1. CdHgS2 (Pmc21): Stillinger-Weber (force field) energy relative to the Pna21 order 0.010 meV/atom
2. C4H10N2S4 (P21/c, No. 14), +1.5% [010]/[001] shear strain: HSE06+D3(BJ) theoretical smallest direct gap 1.618 eV, hole mass (harmonic mean over directions) 1.308 m_e
3. ordered PbSe0.8Te0.2 (I4/m, No. 87): SOGGA shear modulus (Hill average) 28.88 GPa, Young's modulus (Hill average) 73.26 GPa, elastic constant C11 123.7 GPa, elastic constant C12 26.93 GPa, elastic constant C13 9.69 GPa, elastic constant C33 134.4 GPa
4. HfTi4MoSi4 (P4/m, No. 83): BEEF-vdW volume 15.4 Å³/atom